Compound  System  Method  Remark  Activation energy with respect to the adsorbed reactant [eV]  Transition state energy with respect to the isolated reactants [eV]  Reverse barrier from the adsorbed products [eV]  Overall activation energy, largest rise from any state to a later one, with desorption included [eV]
low-cristobalite SiO2(101) with 4.9 single silanol groups per square nanometre  reaction O-Fe(iPr-amd)* + HCOOH → O-Fe(O2CH)* + HiPr-amd (co-reactant's ligand exchange; following O-H* + Fe(iPr-amd)2 → O-Fe(iPr-amd)* + HiPr-amd; the grafted Fe is bonded to one O and one OH of the surface; iPr-amd = N,N'-diisopropylacetamidinato), 1.63 nm² surface cell  r2SCAN+rVV10  this method missed its lab check on barriers; a lower path may exist  0.12  -0.64  0.58  1.29